Computed values

Within r2SCAN+rVV10, WCl₅ on fully dehydroxylated α-quartz SiO₂(0001), closed by siloxane bridges (non-dissociative adsorption, θ = 0.70 nm⁻²) is found to have a shortest nonbonded W···O distance between adsorbate W and surface O of 3.62 Å and a largest W-Cl bond length change upon adsorption of 0.008 Å.
CO(ads) on bare β-phase Si₃N₄(101̄0) (non-dissociative adsorption, θ = 0.76 nm⁻²) was studied in r2SCAN+rVV10 (remark: a bond of the surface opens), where its shortest adsorbate–surface C–N distance equals 1.44 Å and its largest C-O bond length change upon adsorption equals 0.063 Å.
Within PBEsol on HSE06 geometries, interstitial H (charge +1; 5.1 Å into the Al0.25Ga0.75N from the interface at the N face (000-1) of Al0.25Ga0.75N; nearest its centre are H at 0.0 Å, N at 1.0 Å and Al at 2.0 Å) in a stack of polar-oriented Al₀.₂₅Ga₀.₇₅N with Si₃N₄ overlayers (remark: atoms' shifts narrowly missed their lab check; one small model of the interface) is found to have a change in initial-state N 1s binding energy caused by the defect at one atom 1.0 Å from its centre of 0.94 eV, a change in initial-state Al 2p binding energy caused by the defect at one atom 2.0 Å from its centre of 0.42 eV, a change in initial-state Ga 2p binding energy caused by the defect at one atom 2.3 Å from its centre of 0.35 eV, a change in initial-state N 1s binding energy caused by the defect at one atom 2.4 Å from its centre of 0.50 eV, a change in initial-state Al 2p binding energy caused by the defect at one atom 2.4 Å from its centre of 0.32 eV and a change in initial-state Ga 2p binding energy caused by the defect at one atom 2.5 Å from its centre of 0.36 eV.
A Ga atom (bonded to 2 N at 2.18 to 2.21 Å with an angle of 94°; 2.6 Å from the defect's centre; 0.2 Å into the GaN from the interface at the Ga face (0001) of GaN) at an N vacancy with added O (charge -1; 1.4 Å into the GaN from the interface at the Ga face (0001) of GaN) in a stack of polar-oriented GaN with SiO₂ overlayers was studied in r2SCAN ΔSCF on HSE06 geometries (remark: atoms' shifts narrowly missed their lab check; one small model of the interface), where its Ga 2p core-level shift (CLS) from the mean binding energy inside the GaN in the absence of the defect equals -1.20 eV.
Within r²SCAN, the 10 O atoms (those within 4 Å of the defect) at an O vacancy (charge 0; the missing O was bonded to 2 Ga and 1 Zn; nearest metals Zn at 1.3 Å, Ga at 1.5 Å, Ga at 2.9 Å, Ga at 3.2 Å and Ga at 3.3 Å) in amorphous In-Ga-Zn oxide (In:Ga:Zn = 1:4:1) (remark: not checked against measurements; a learned potential made the glass) is found to have an average initial-state O 1s BE shift vs. the same atoms in the defect-free cell of -0.15 eV.
A Se_{O} center in corundum (alumina) (+4 charge state, Se relaxes to an interstitial-like position next to the vacated site) was studied in r²SCAN, where its off-center displacement of Se equals 1.23 Å.
Within optB86b-vdW on r2SCAN geometries, vacancy-mediated silicon diffusion in tantalum diboride (P6/mmm) (replacing tantalum, with a tantalum-site vacancy as its partner) (remark: not checked against measurements; the host rearranges differently round the pair and the lone vacancy) is found to have a binding energy of the solute–vacancy pair (positive values mean binding) of 0.65 eV.
Within HSE06 ΔSCF on r2SCAN+rVV10 geometries, an S atom (bonded to 2 H, and to In of the surface) of intact adsorbed H2S on bare InP(110) (coverage 0.68 per nm²) (remark: not checked against measurements) is found to have a S 2p3/2 CLS relative to S coordinated to 2 H in an isolated H₂S molecule of -1.77 eV.
Within HSE, a Sn_{Hf} center in hafnon (hafnium silicate) (charge +1, spin 1/2, about C1 symmetry, nucleus: O with 1 Si at 1.66 Å and 2 Hf at 2.20 to 2.27 Å, 2.35 Å from the atom with the most spin) is found to have a ¹⁷O hyperfine coupling (Axx + Ayy + Azz)/3 of -47.0 MHz, an anisotropic part b of the ¹⁷O hyperfine interaction (A∥ = a_iso + 2b) of -53.0 MHz, a ¹⁷O quadrupolar coupling constant CQ of 4.08 MHz, an asymmetry parameter η of 0.86, an atomic spin population (Voronoi partitioning) of 0.319 electrons and a PAW-sphere s spin population of the atom of 0.008 electrons.
Within r2SCAN on r2SCAN+rVV10 geometries, the reaction S-S + CH3OH → S-OCH3 + H-S of one molecule with one S-S bond in amorphous-phase GeS₂ (single 2.06 Å S–S bond, a low-TS choice, attacked S linked to 1 S and 1 Ge, leaving S linked to 1 S and 1 Ge at an angle of 93° to the bond) (remark: not checked against measurements; a learned potential made the glass) is found to have an energy of the unreacted molecule adjacent to the bond vs. the isolated molecule and guest-free glass of 0.14 eV.
Within GGA-PBEsol, a large two-dimensional adatom island on the (111) face of cobalt disilicide (fluorite (C1) structure, unreconstructed, 0 K Wulff construction using the close-packed A (square-microfacet) and B (triangular-microfacet) steps and the open [112̄] step) (remark: the same calculation in r2SCAN+rVV10 missed its lab check) is found to have an island width ratio w_max/w_min of 1.06, a total A-step length normalized to the island perimeter of 12 %, a B-step fraction of the island perimeter of 52 % and a fraction of the island perimeter made up of open steps along [112̄] of 36 %.
a Ge dangling-bond defect (three Si nearest neighbors) near the interface of SiO₂ with (001)-oriented relaxed Si₀.₇₅Ge₀.₂₅ (0.5 Å into the Si0.75Ge0.25 from interface 2, total charge 0, reaction: Ge• + NH3 → Ge-NH2 + H) was studied in HISS (remark: one path at one site in one model; the bonds that change differ from those named; the released atom ends up bonded, not free; an end point may not be fully relaxed; the products have a lower arrangement; not checked against measurements), where its reverse barrier equals 0.47 eV.
Within PBEsol ΔSCF on r2SCAN+rVV10 geometries, a C atom (in C9H21O3Ti; bonded to H, O and 2 C; C-O 1.44 Å, C-C 1.51 to 1.52 Å; one of 2 alike) of the adsorbed product of the step Ti(OiPr)4 → Ti(OiPr)3* + OiPr* on bare wurtzite ZnO(10-10) (coverage 0.75 per nm²) (remark: not checked against measurements; the product may have lower forms) is found to have a core-level C 1s binding-energy shift (relative to C bonded to H, O and 2 C in gaseous Ti(OiPr)4) of -0.41 eV.
Within optB88-vdW//rev-vdW-DF2, the reaction Mo((CH3)3CN)2(N(CH3)2)2(g) + 2 AlH3(N(CH3)3)(g) → Mo(s) + 2 AlH3(g) + 6 CH3NCH2(g) + 3 C2H6(g) (remark: this method missed its lab check, putting depositions too far uphill) is found to have an E_elec(products) − E_elec(reactants) of 7.95 eV, a thermodynamic driving force as ΔG of reaction at 200 °C, each gas at 1 bar of 1.02 eV, a thermodynamic driving force as ΔG of reaction at 300 °C, each gas at 1 bar of -0.25 eV and a thermodynamic driving force as ΔG of reaction at 400 °C, each gas at 1 bar of -1.52 eV.
the elementary step CCCH₂CC(O)O* + * → CCH₂CC(O)O* + C* on Ir(100) was studied in optB88-vdW//rev-vdW-DF2 (remark: the same calculation in rev-vdW-DF2 missed its lab check), where its barrier height from the adsorbed reactant to the transition state equals 0.88 eV.
Within PBE0-D3(BJ)//ωB97X-D3(BJ), the gas-phase protolysis WH2Cp2 + PH3 → WH2(PH2)Cp + CpH (remark: the same calculation in ωB97M-V missed its lab check on activation energies) is found to have a ΔHTS (298 K, singlet, step 2 of 2, vs. separated reactants) of 170.3 kJ/mol.
Within LAK on r2SCAN geometries, an O atom (bonded to 3 In and 1 Zn; 2.00 Å from the defect) at an O vacancy (charge +2; the missing O was bonded to 1 In and 3 Zn; nearest metals In at 1.9 Å, Zn at 2.2 Å, Zn at 2.6 Å, Zn at 3.0 Å and Zn at 3.3 Å) in amorphous In-Zn oxide (In:Zn = 1:1) (remark: such values missed their lab check; a learned potential made the glass; includes a lasting rearrangement of the glass) is found to have an oxygen-17 quadrupolar coupling C_Q of -3.38 MHz.
As replacing Si at the CoSi₂(111)/w-AlN(0001̄) coincidence interface (Si-terminated CoSi₂, N-terminated AlN) (one solute per 1.10 nm² of interface, lattice-matched at 9:13 surface cells with a 13.9° twist, mismatch strain of 0.7% and 0.7% taken up by AlN) was studied in GGA-PBEsol (remark: not checked against measurements; an idealized interface, with no sites tried inside the AlN), where its solute binding energy at the most stable site relative to a substitutional site in bulk CoSi₂, negative if bound equals -0.47 eV.
the reaction SiH₂I₂* → SiHI₂* + H* on Si-terminated MnP-type RhSi(011) (axes b < a < c) precovered with 8.8 Cl per nm² (surface cell area 1.58 nm²) was studied in rev-vdW-DF2 (remark: not checked against measurements), where its reaction energy at infinite separation of the adsorbed species equals -0.91 eV.
Within all-electron r2SCAN ΔSCF on r2SCAN+rVV10 geometries, a C atom (bonded to 3 H and Re) of gaseous methyltrioxorhenium (ReO3Me) (isolated gas-phase molecule) (remark: its lab check passed, but lacked some of these elements) is found to have a C 1s CLS relative to C coordinated to 4 H in an isolated CH₄ molecule of 0.66 eV.
an additional nickel atom in the amorphous Zr₂Al₂O₇ matrix (Fermi level in the centre of the gap) was studied in r²SCAN (remark: not checked against measurements; a learned potential made the glass), where its energetically favored charge state equals 2 e.
A Cl atom (bonded to O of the surface) of reacted Cl2 (split into Cl (on Hf) and Cl (on O)) on bare, unpassivated (001) surface of the monoclinic polymorph of HfO₂ (0.95 nm⁻² coverage) was studied in HSE06 ΔSCF on r2SCAN+rVV10 geometries (remark: its lab check passed, but had no case like this; the surface is metastable, as it has a lower form; other products may be lower; less sure, as electrons probably drifted into a level that the hole pulls down), where its EB(Cl 2p3/2) (adsorbate-free surface E_vac = 0, calibrated to one experimental line) equals 206.67 eV.
An O atom (bonded to 4 Zn; 3.77 Å from the defect) at interstitial H (charge +1; as a hydroxyl; nearest metals Zn at 2.5 Å, Zn at 2.5 Å, Ga at 2.7 Å, Zn at 2.9 Å and Zn at 3.3 Å) in amorphous Ga-Zn-O with Ga:Zn = 1:5 was studied in HSE06 on r2SCAN geometries (remark: such values missed their lab check; a learned potential made the glass), where its oxygen-17 quadrupolar coupling C_Q equals 1.48 MHz.
The ligand transfer F* + SiBr4 → Br* + SiFBr3, which hands Br to a top Hf atom (originally bonded to 6 F) on HfF₄ (100) (1.52 nm² surface cell) was studied in r2SCAN+rVV10 (remark: the product has a lower form), where its new Br–Hf bond length in the product equals 2.48 Å.
polar orthorhombic (Pca21) Hf0.75Zr0.25O2 with Ge on 3.12% of the cation sites (stress-free, one quasi-random Hf23Zr8GeO64 cell) was studied in HSE (remark: not checked against measurements), where its tr(ε∞)/3 equals 4.47.
the reaction Al(CH3)2Cl* → Al(CH3)Cl* + CH3* on Al-terminated RuAl(100) precovered with 1.9 tmm per nm² (1.07 nm² cell, tmm: trimethylenemethane) was studied in harmonic transition-state theory on rev-vdW-DF2 (remark: this method missed its lab check on clean surfaces' barriers; the barrier may be too high, as the path starts above the reactants' lowest state; no saddle, and the path may rise further; may be too fast, as any rise to the separated fragments isn't counted), where its decadic logarithm of the forward rate coefficient in s⁻¹ at 200 °C equals 1.9, its decadic logarithm of the forward rate coefficient in s⁻¹ at 300 °C equals 3.7, its decadic logarithm of the forward rate coefficient in s⁻¹ at 400 °C equals 4.9 and its log10(sr) at 300 °C, with sr the reactive sticking coefficient without blocking by the layer equals -0.3.
a single Pb adatom on Cu(110) was studied in r2SCAN+rVV10, where its ΔE for adatom–surface atom exchange equals 0.354 eV.
Within GGA-PBEsol, the SnS-type monolayer Ge₂SSe with Ge and S in the upper half and Ge and Se in the lower half (zigzag-direction polar variant, lattice of the polar phase) (remark: not checked against measurements) is found to have a total-energy difference E − E(polar) of 60.71 meV per 4-atom cell.
Within LAK on r2SCAN geometries, an In atom (bonded to 5 O; 3.72 Å from the defect) at an O vacancy with one H 2.6 Å away (charge -1; as H on metal; the missing O was bonded to 2 In and 1 Zn; the metals nearest to the vacant site are In at 1.5 Å, In at 1.9 Å, Zn at 3.3 Å, Zn at 3.4 Å and Zn at 3.5 Å) in low-density non-crystalline InGaZnO₄ (mass density 5.53 g/cm³) (remark: such values missed their lab check, which had only other elements; a learned potential made the glass; the structure isn't a minimum in HSE06; metals trap two of the electrons, and in HSE06 such forms are almost never as stable as charge +1) is found to have a ¹¹⁵In nuclear quadrupole coupling constant (C_Q) of -184 MHz.
Within HSE, the Hᵢ-Mg_{Al} complex in w-aluminum nitride (charge +1, spin 1/2, about Cs symmetry, nucleus: H with 1 N at 1.03 Å, part of the defect, 4.31 Å from the atom with the most spin) is found to have a ¹H A-tensor principal component of least magnitude of -1.00 MHz, an intermediate-magnitude principal value of the ¹H hyperfine tensor of 1.25 MHz and a ¹H principal hyperfine coupling constant (largest in magnitude) of -1.39 MHz.
Within HSE06 on r2SCAN geometries, an O atom (bonded to 3 Ga and 1 Zn at 1.89 to 2.41 Å) in amorphous Ga-Zn-O with Ga:Zn = 5:1 (pristine, quenched model 3) (remark: such values missed their lab check; a learned potential made the glass) is found to have an oxygen-17 quadrupolar coupling C_Q of 3.31 MHz.
Within harmonic transition-state theory on optB88-vdW//rev-vdW-DF2, the reaction Mo(Cp)* → Mo* + (Cp)* on Si-terminated Mo5Si3(110) (remark: the same calculation in rev-vdW-DF2 missed its lab check on barriers; the saddle has no imaginary mode on a rigid slab; a much lower path may exist) is found to have a decadic logarithm of the forward rate coefficient in s⁻¹ at 200 °C of -19.4, a decadic logarithm of the forward rate coefficient in s⁻¹ at 300 °C of -14.0, a decadic logarithm of the forward rate coefficient in s⁻¹ at 400 °C of -10.1 and a common logarithm of the rate constant of the back reaction in s⁻¹ per site, at 300 °C and unit coverages of 8.7.